First-principles data

With RPBE + harmonic transition-state theory on rescaled r2SCAN geometries and vibrations, we obtain for H migration by the interstitial mechanism in HfB2 in P6/mmm (no tunneling, in the slowest direction, along [001]) (remark: not checked against measurements) a log10 of the diffusivity in m²/s (100 °C) of -22.5, a log10 of the diffusivity in m²/s (400 °C) of -15.0, a log10 of the diffusivity in m²/s (800 °C) of -11.5, an activation energy of diffusion (Arrhenius slope at 400 °C) of 1.24 eV and a log10 of the diffusion prefactor D0 in m²/s (400 °C) of -5.7.